formula	system	method	remark	result
amorphous ternary oxide containing gallium and zinc in a mole ratio of 2 to 1	O atom (bonded to 2 Ga and 1 Zn; 2.75 Å from the defect) at interstitial H (charge -1; as H on metal; nearest metals Ga at 1.7 Å, Zn at 1.8 Å, Ga at 2.2 Å, Zn at 3.0 Å and Ga at 3.1 Å)	DFT-r2SCAN	not checked against measurements; a learned potential made the glass; usually not the lowest form at this charge; without the cell's charged background, about 0.2 eV higher per unit of positive charge; with the core hole its sign may differ	initial-state O 1s binding-energy shift (relative to its element's mean in the defect-free film) -1.21 eV; initial-state O 1s binding-energy shift (relative to the same atom without the defect) -0.17 eV
Hf₀.₅Zr₀.₅O₂:Er (Pca2₁, 6.25% cation-site substitution, 1.56% of O sites vacant for charge balance)	(001) layer under equibiaxial strain of -2%, one Hf₁₅Zr₁₅Er₂O₆₃ special quasi-random cell, domain-wall-free switching with interchange of spacer and polar sublayers	r2SCAN+rVV10	not checked against measurements	switching barrier 52.8 meV per formula unit; energy of the reversed state relative to the start, with the dopants left in place 22.0 meV per formula unit; spontaneous polarization (half the charge switched along c) 54.8 μC/cm²
clean (0001) surface of β-Si₃N₄	C atom (in C12H9Co2O6; bonded to 2 C and 2 Co) of reacted dicobalt hexacarbonyl tert-butylacetylene (split into C12H9Co2O6 (on N and Si) and H (on N)), adsorbed at a surface density of 0.67 × 10¹⁴ per cm²	HSE06 ΔSCF on r2SCAN+rVV10 geometries	not checked against measurements; the surface is metastable, as it has a lower form; other products may be lower	core-level C 1s binding-energy shift (relative to C bonded to 2 C and 2 Co in gaseous CCTBA) -0.77 eV
SiH₄* → SiH₃* + H* on Rh(111) already carrying 11.9 × 10¹⁴ F adatoms/cm²	1.01 nm² surface supercell	harmonic transition-state theory on rev-vdW-DF2	this method missed its lab check on clean surfaces' barriers; it may split as it lands	log10 of the forward rate constant in s⁻¹ (200 °C) 5.8; log10 of the forward rate constant in s⁻¹ (300 °C) 6.9; log10 of the forward rate constant in s⁻¹ (400 °C) 7.6